Simulation summary

Q: What does GGA-PBEsol give for ErYSe2 (P4/mmm, no. 123)?
A: The phonon-limited resistivity at 300 K along the best direction is 28.46 μΩ cm, the ratio of the highest to the lowest resistivity by direction is 1.01, the phonon-limited resistivity at 77 K by Ziman's formula is 6.10 μΩ cm, the rise of the phonon-limited resistivity with temperature at 300 K is 0.344 % per K, the Drude lifetime of the electrons at 300 K is 3.9 fs and the plasma energy in PBEsol is 6.62 eV.

Q: What does GGA-PBEsol give for Fe2CoNi3Pt3 (C2, no. 5)?
A: The phonon-limited resistivity at 300 K along the best direction is 4.12 μΩ cm, the mean spin polarisation of a current that phonons alone scatter is 96 %, the size of the mean spin polarisation of a current that phonons alone scatter is 96 % and the largest spin polarisation along any direction of a current that phonons alone scatter is 97 %.

Q: What does r²SCAN give for Hf2HgC (R-3m)?
A: The phonon-limited resistivity at 300 K along the best direction is 19.19 μΩ cm, the ratio of the highest to the lowest resistivity by direction is 2.31, the phonon-limited resistivity at 77 K by Ziman's formula in r2SCAN is 4.24 μΩ cm, the rise of the phonon-limited resistivity with temperature at 300 K in r2SCAN is 0.379 % per K, the Drude lifetime of the electrons at 300 K in r2SCAN is 11.3 fs and the plasma energy in r2SCAN is 4.28 eV.

Task: estimate the GGA-PBEsol result for FePd3 (R-3m, no. 166).
Answer: phonon-limited resistivity at 300 K along the best direction 3.56 μΩ cm, mean spin polarisation of a current that phonons alone scatter 94 %, size of the mean spin polarisation of a current that phonons alone scatter 94 % and largest spin polarisation along any direction of a current that phonons alone scatter 95 %

Task: estimate the r²SCAN result for TiGeSi (Cmcm, no. 63).
Answer: phonon-limited resistivity at 300 K along the best direction 14.95 μΩ cm

Q: What does r²SCAN give for Li4H (R-3m, no. 166) (spin-orbit: if heavy)?
A: The phonon-limited resistivity at 300 K along the best direction is 10.39 μΩ cm, the ratio of the highest to the lowest resistivity by direction is 2.72, the phonon-limited resistivity at 77 K by Ziman's formula in r2SCAN, with any correction for spin-orbit coupling is 1.41 μΩ cm, the rise of the phonon-limited resistivity with temperature at 300 K in r2SCAN, with any correction for spin-orbit coupling is 0.413 % per K, the Drude lifetime of the electrons at 300 K in r2SCAN, with any correction for spin-orbit coupling is 12.3 fs and the plasma energy in r2SCAN, with any correction for spin-orbit coupling is 5.50 eV.

Q: What does GGA-PBEsol give for Ti5ReOs4 (R-3m, no. 166)?
A: The phonon-limited resistivity at 300 K along the best direction is 4.81 μΩ cm, the ratio of the highest to the lowest resistivity by direction is 1.07, the phonon-limited resistivity at 77 K by Ziman's formula is 0.58 μΩ cm, the rise of the phonon-limited resistivity with temperature at 300 K is 0.384 % per K, the Drude lifetime of the electrons at 300 K is 35.1 fs and the plasma energy in PBEsol is 5.32 eV.

Q: What does GGA-PBEsol give for HoAlB4 (Cmmm)?
A: The phonon-limited resistivity at 300 K along the best direction is 6.34 μΩ cm, the ratio of the highest to the lowest resistivity by direction is 3.05, the phonon-limited resistivity at 77 K by Ziman's formula is 0.67 μΩ cm, the rise of the phonon-limited resistivity with temperature at 300 K is 0.534 % per K, the Drude lifetime of the electrons at 300 K is 25.3 fs and the plasma energy in PBEsol is 4.22 eV.

Q: What does GGA-PBEsol give for YCo2Si2 (I4/mmm)?
A: The phonon-limited resistivity at 300 K along the best direction is 9.67 μΩ cm, the ratio of the highest to the lowest resistivity by direction is 1.80, the phonon-limited resistivity at 77 K by Ziman's formula is 1.44 μΩ cm, the rise of the phonon-limited resistivity with temperature at 300 K is 0.399 % per K, the Drude lifetime of the electrons at 300 K is 22.5 fs and the plasma energy in PBEsol is 3.98 eV.

Q: What does r²SCAN give for Hf2TiN2 (C2/m, no. 12)?
A: The phonon-limited resistivity at 300 K along the best direction is 25.85 μΩ cm.

Q: What does r²SCAN give for NiSc4N3 (Cmcm, no. 63)?
A: The phonon-limited resistivity at 300 K along the best direction is 15.67 μΩ cm.

Task: estimate the GGA-PBEsol result for Ni7Pd (Fm-3m, no. 225).
Answer: phonon-limited resistivity at 300 K along the best direction 2.09 μΩ cm, mean spin polarisation of a current that phonons alone scatter 74 %, size of the mean spin polarisation of a current that phonons alone scatter 74 % and largest spin polarisation along any direction of a current that phonons alone scatter 74 %

Q: What does GGA-PBEsol give for Mo2RuAl4B2 (Cmmm, no. 65)?
A: The phonon-limited resistivity at 300 K along the best direction is 20.82 μΩ cm, the ratio of the highest to the lowest resistivity by direction is 7.16, the phonon-limited resistivity at 77 K by Ziman's formula is 3.37 μΩ cm, the rise of the phonon-limited resistivity with temperature at 300 K is 0.425 % per K, the Drude lifetime of the electrons at 300 K is 20.0 fs and the plasma energy in PBEsol is 2.59 eV.

Task: estimate the r²SCAN result for V2MoN3 (P-6m2) (spin-orbit: if heavy).
Answer: phonon-limited resistivity at 300 K along the best direction 16.87 μΩ cm, ratio of the highest to the lowest resistivity by direction 1.12, phonon-limited resistivity at 77 K by Ziman's formula in r2SCAN, with any correction for spin-orbit coupling 0.62 μΩ cm, rise of the phonon-limited resistivity with temperature at 300 K in r2SCAN, with any correction for spin-orbit coupling 0.504 % per K, Drude lifetime of the electrons at 300 K in r2SCAN, with any correction for spin-orbit coupling 17.4 fs and plasma energy in r2SCAN, with any correction for spin-orbit coupling 3.93 eV

Task: estimate the GGA-PBEsol result for Fe4AlSi3 (Im-3m).
Answer: phonon-limited resistivity at 300 K along the best direction 7.50 μΩ cm, ratio of the highest to the lowest resistivity by direction 1.00, phonon-limited resistivity at 77 K by Ziman's formula 0.48 μΩ cm, rise of the phonon-limited resistivity with temperature at 300 K 0.424 % per K, Drude lifetime of the electrons at 300 K 31.7 fs and plasma energy in PBEsol 4.54 eV

Task: estimate the GGA-PBEsol result for FeNi6Zn (Fm-3m, no. 225).
Answer: phonon-limited resistivity at 300 K along the best direction 3.70 μΩ cm, mean spin polarisation of a current that phonons alone scatter 75 %, size of the mean spin polarisation of a current that phonons alone scatter 75 % and largest spin polarisation along any direction of a current that phonons alone scatter 75 %

Task: estimate the GGA-PBEsol result for LiZr3N4 (I4/mmm).
Answer: phonon-limited resistivity at 300 K along the best direction 17.49 μΩ cm, ratio of the highest to the lowest resistivity by direction 1.58, phonon-limited resistivity at 77 K by Ziman's formula 1.21 μΩ cm, rise of the phonon-limited resistivity with temperature at 300 K 0.479 % per K, Drude lifetime of the electrons at 300 K 11.1 fs and plasma energy in PBEsol 4.71 eV

Task: estimate the r²SCAN result for CsZn2As2 (I4/mmm, no. 139) (spin-orbit: if heavy).
Answer: phonon-limited resistivity at 300 K along the best direction 21.83 μΩ cm, ratio of the highest to the lowest resistivity by direction 17.02, phonon-limited resistivity at 77 K by Ziman's formula in r2SCAN, with any correction for spin-orbit coupling 6.29 μΩ cm, rise of the phonon-limited resistivity with temperature at 300 K in r2SCAN, with any correction for spin-orbit coupling 0.348 % per K, Drude lifetime of the electrons at 300 K in r2SCAN, with any correction for spin-orbit coupling 12.2 fs and plasma energy in r2SCAN, with any correction for spin-orbit coupling 3.54 eV

Q: What does GGA-PBEsol give for CaNiH3 (Pm-3m)?
A: The phonon-limited resistivity at 300 K along the best direction is 2.64 μΩ cm, the ratio of the highest to the lowest resistivity by direction is 1.00, the phonon-limited resistivity at 77 K by Ziman's formula is 0.14 μΩ cm, the rise of the phonon-limited resistivity with temperature at 300 K is 0.762 % per K, the Drude lifetime of the electrons at 300 K is 67.6 fs and the plasma energy in PBEsol is 5.24 eV.

Task: estimate the GGA-PBEsol result for CoCuAl3 (P3m1, no. 156).
Answer: phonon-limited resistivity at 300 K along the best direction 11.85 μΩ cm, ratio of the highest to the lowest resistivity by direction 1.12, phonon-limited resistivity at 77 K by Ziman's formula 1.10 μΩ cm, rise of the phonon-limited resistivity with temperature at 300 K 0.408 % per K, Drude lifetime of the electrons at 300 K 33.4 fs and plasma energy in PBEsol 3.38 eV

Q: What does GGA-PBEsol give for Li3Mn4Co5Sb4 (P-43m, no. 215)?
A: The phonon-limited resistivity at 300 K along the best direction is 23.47 μΩ cm, the mean spin polarisation of a current that phonons alone scatter is 100 %, the size of the mean spin polarisation of a current that phonons alone scatter is 100 % and the largest spin polarisation along any direction of a current that phonons alone scatter is 100 %.

Q: What does r²SCAN give for Ti6Os5Hg (P4/mmm)?
A: The phonon-limited resistivity at 300 K along the best direction is 25.42 μΩ cm, the ratio of the highest to the lowest resistivity by direction is 8.08, the phonon-limited resistivity at 77 K by Ziman's formula in r2SCAN is 6.62 μΩ cm, the rise of the phonon-limited resistivity with temperature at 300 K in r2SCAN is 0.358 % per K, the Drude lifetime of the electrons at 300 K in r2SCAN is 16.6 fs and the plasma energy in r2SCAN is 2.87 eV.

Q: What does GGA-PBEsol give for Nb2C (P-3m1, no. 164)?
A: The phonon-limited resistivity at 300 K along the best direction is 33.64 μΩ cm, the ratio of the highest to the lowest resistivity by direction is 1.06, the phonon-limited resistivity at 77 K by Ziman's formula is 4.32 μΩ cm, the rise of the phonon-limited resistivity with temperature at 300 K is 0.401 % per K, the Drude lifetime of the electrons at 300 K is 13.4 fs and the plasma energy in PBEsol is 3.23 eV.

Q: What does GGA-PBEsol give for Fe2CoNi3 (Cmmm)?
A: The phonon-limited resistivity at 300 K along the best direction is 2.05 μΩ cm, the mean spin polarisation of a current that phonons alone scatter is 93 %, the size of the mean spin polarisation of a current that phonons alone scatter is 93 % and the largest spin polarisation along any direction of a current that phonons alone scatter is 94 %.